PBEsol run on interstitial C solute at the symmetric tilt grain boundary of θ-CuAl2 with boundary plane (112) and tilt axis [1-10], one solute atom per 0.83 nm² (remark: not checked against measurements) finished: energy of the solute at its most stable segregation site minus that at an interstitial site in bulk CuAl2 = -0.31 eV